DFT results

Compound, System, Functional, Remark, "Energy to add oxygen from O2 to the adsorbate-free film as peroxide, per added atom (negative if downhill) [eV]"
"free-standing Hf0.5Zr0.5O2 slab (parent phase: polar orthorhombic Pca21, orientation: (011), cation layers: 8)", "polar c axis, alternating Hf and Zr planes, 3 O adsorbed as peroxide on each surface per 37 Å² cell", PBEsol on r2SCAN+rVV10 geometries, not checked against measurements; includes the effect of the field from its faces' net charge; the bare film is only metastable, 0.318